Calculated properties

When the band of the antisymmetric Si-C stretch of CH3 bonded to Si (mixed with the rock of CH3 bonded to Si; one mode per cell) at the reacting site before the step O-SiMe3* + ZnEt2 → O-ZnEt* + SiMe3Et (earlier: SiMe3(NMe2) binds at O-H and loses NMe2 as HNMe2) on α-cristobalite SiO2(101) surface with 4.9 single silanol groups per nm² (1.6 nm² cell) is calculated with r2SCAN+rVV10 (remark: less sure, as it couples to atoms that were held), the participation of the named motion in the band is 43 %.